According to GFN1-xTB (tight binding), SnSi3 (P-4m2) (+0.75% uniaxial strain parallel to [110]) has an elastic strain energy of 0.288 meV/atom and a uniaxial normal stress (compression negative) of 0.491 GPa. According to MACE-MPA-0 (machine-learned potential), InBN2 (Cm) (+3% uniaxial strain along [010], other dimensions held) has an elastic strain energy of 14.80 meV/atom and a uniaxial normal stress (compression negative) of 12.87 GPa.